Calculated properties

NaCl-type barium monoselenide, at a pressure of 1 GPa | DFT (PBE) | conduction-band effective mass: 0.40 mₑ
GeSi4C5 [P3m1] | DFT-LDA | conduction-band effective mass: 0.38 mₑ